DFT-PBEsol gives perovskite-type Rh3YB (space group Pm-3m) a density of states within about 0.2 eV of the Fermi level of 0.683 states/eV per atom, a shear modulus (Hill average) of 97.04 GPa, a Young's modulus (Hill average) of 251.1 GPa, an elastic constant C11 of 384.3 GPa, an elastic constant C12 of 112.2 GPa and an elastic constant C44 of 77.19 GPa.
DFT-PBE predicts that Ni3Ag3Sn2 (space group Pmm2) (-1.6% uniaxial strain along [001]) has a lattice constant a of 4.484 Å, a lattice constant b of 5.712 Å, a lattice constant c of 5.039 Å, a density of 9.484 g/cm³, a mean distance to the nearest neighbour of 2.697 Å and a shortest distance from Ni to its first shell of neighbours of 2.630 Å.
PBE+D3(BJ) predicts that NbWS2Se2 (space group P-6m2) (+1% biaxial strain in the (0001) plane) has a density of states within about 0.2 eV of the Fermi level of 0.502 states/eV per atom, an energy relative to the unstrained cell of 2.628 meV/atom and a mean in-plane stress, positive in tension of 2.313 GPa.
DFT-PBEsol predicts that WS2 (space group P-3m1) has a density of states within about 0.2 eV of the Fermi level of 0.392 states/eV per atom.